Computed values

Calculations on RuOI2 in Immm with vdW-DF3-opt2 yield a density of states within about 0.2 eV of the Fermi level of 0.489 states/eV per atom and a mean Fermi velocity of 5.154 10⁵ m/s.

Calculations on Ag3C3N3Te2S in Cm with r2SCAN meta-GGA yield a mean electron mass of 0.40 electron masses.

Calculations on Ag2YBiTe4 in P2/m with DFT (PBEsol) yield a volume of 28.0 Å³ per atom.

Calculations on BaPbBO3Br in P3 with SevenNet-0 (machine-learned potential) yield a bulk modulus of 20 GPa.

Calculations on BaCaSiBi in Pmmm with PET-OMAD-S (machine-learned potential) yield an energy of formation of -0.42 eV per atom.

Calculations on BaCaZnAu2 in I-4m2 with r2SCAN meta-GGA yield a resistivity times mean free path, ρλ (along c) of 16.41 10⁻¹⁶ Ω m².

Calculations on Hf3Se2Te4 in P-3m1 with rVV10 (remark: without LO-TO splitting) yield a top optical phonon of 196 cm⁻¹.

With SevenNet-l3i5 (machine-learned potential), we obtain for RhCu5 in P4/mmm a volume of 12.4 Å³ per atom.

Calculations on BaCaLa2Cu in P4/mmm with DFT (PBEsol) yield a bulk modulus of 27 GPa.

Calculations on Rh2ZnAl in P4/mmm with DFT (PBEsol) yield a density of states within about 0.2 eV of the Fermi level of 0.277 states/eV per atom, a mean Fermi velocity of 7.235 10⁵ m/s, a shear modulus (Hill average) of 104.0 GPa, a Young's modulus (Hill average) of 267.3 GPa, an elastic constant C11 of 325.5 GPa and an elastic constant C12 of 149.0 GPa.

With DFT (PBEsol), we obtain for HgGa2PbBr4 in C2/m a volume of 29.0 Å³ per atom.

Calculations on InAl4NAs4 in Imm2 with PBE0+SOC yield a volume of 20.5 Å³ per atom.

Calculations on Li2ClBr in P-4m2 (at 0.5 GPa) with DFT (PBEsol) (remark: without LO-TO splitting) yield a top optical phonon of 390 cm⁻¹.

With DFT (PBEsol), we obtain for Co3NiRu4 in Im-3m an energy of formation of 0.34 eV per atom.

With HSE06+D3, we obtain for HfRuI6 in P-31m (-0.75% biaxial strain in the (0001) plane) a strain normal to the (0001) plane of 0.119 %.

Calculations on Cu2Al3 in P-3m1 (+2% uniaxial strain along [11-20], other dimensions held) with r2SCAN meta-GGA (remark: without LO-TO splitting) yield a top optical phonon of 355 cm⁻¹.